Simulation summary

InAl5N6 [P31m, No. 157], (10-10) surface, slab thickness = 4.8 Å by DFT (LDA) → theoretical smallest direct gap 1.659 eV
rock-salt InP [Fm-3m], (110) surface, 3.9 Å film by PET-OMat-S (machine-learned potential) → surface energy 0.39 J/m2; vs lab value: InP (F-43m): surface energy = 0.86 J/m² ((110) face, fracture surface energy)
pyrite-type NiS2, (001) surface, slab thickness = 11.0 Å by DFT (LDA) → work function 5.21 eV
CdCuAl4O8 [F-43m] by WC (remark: doubtful: it includes the strain energy of another functional's geometry) → energy of mixing from CuAl2O4 and CdAl2O4 in the I41/amd structure 17.29 meV/atom